DFT results

In4TeS3, sheet, +3% biaxial strain in its plane by HSEsol => computed E_g 2.35 eV
CdNiO4 (Imma, No. 74), 3 GPa by GGA-PBEsol => electronic density of states near the Fermi level (within about 0.4 eV) 0.268 states/eV per atom
MoSeTe (P63mc, No. 186) by PBE0 => computed E_g 1.77 eV
Co3Ni2Si10 (C2/m), +1.2% biaxial strain in the (001) plane by MACE-MPA-0 (machine-learned potential) => volume per atom 13.2 Å^3/atom
Sn3Co (P42/mnm, No. 136) by TPSS => electronic density of states near the Fermi level (within about 0.4 eV) 0.897 states/eV per atom, spin polarization near the Fermi level -32.69 %, largest atomic spin magnetic moment 0.820 μB
GeSn4S2Te3 (I4mm, No. 107) by GGA-PBEsol => volume per atom 27.4 Å^3/atom
MoWTa (Fmm2, No. 42), -1.5% strain applied along the [100] axis by GGA-PBE => maximum first-shell bond length around molybdenum 2.796 Å, average Poisson strain 0.447 %
GeS (F-43m) by GGA-PBEsol => computed E_g 0.00 eV; vs experiment: GeS (Pnma): band gap 1.6 eV
MoK2Cl3Br3 (R3m, No. 160), [0001] axis strained by -2.25%, remaining dimensions unchanged by PET-OMat-S (machine-learned potential) => strain energy per atom 1.116 meV per atom, σ (uniaxial, tension positive) -0.527 GPa
OsS2 (Pa-3, No. 205), constrained to the FeS2 lattice by PET-MAD-S 1.6 (machine-learned potential) => bulk elastic modulus 326 GPa
Ga4ZnCdO8 (F-43m, No. 216) by vdW-DF-cx (remark: doubtful) => m_h* (harmonic average over directions) 1.927 m₀
MoC (P63/mmc, No. 194) by GGA-PBE (remark: doubtful: it includes the strain energy of another functional's geometry) => relative total energy (P3m1 phase taken as zero) -167.9 meV per atom
AgCu4CoSn2 (R3m) by GGA-PBE (remark: doubtful: it includes the strain energy of another functional's geometry) => ΔH_f 0.13 eV/atom
P2Se3, isolated sheet, ε_yy = +2%, other strain components zero, y in-plane and ⊥ shortest lattice vector by PET-OMAD-S (machine-learned potential) => strain energy per atom 2.485 meV per atom, 2D uniaxial stress σ (positive in tension) 0.828 N/m
BaZrSn2O7 (Imma) by SevenNet-l3i5+D3(BJ) (machine-learned potential) (remark: without LO-TO splitting) => maximum zone-center phonon frequency (no LO-TO splitting) 801 cm^-1
ThCN (C2/m, No. 12), ε_biax = +2% in the (100) plane by SevenNet-l3i5 (machine-learned potential) => strain energy per atom 3.433 meV per atom, average in-plane stress (tensile positive) 2.131 GPa